## Sr3Ir4Sn4 (I-43m), (100) surface, ending in 3 Sr over 2 Ir
DFT-r2SCAN results
work function: 2.66 eV

## Cu3Sb0.125As0.875S4 (I-42m), random-alloy phase
DFT-r2SCAN results
mean nearest neighbour distances (Sb–S): 2.41 Å
mean nearest neighbour distances (As–S): 2.26 Å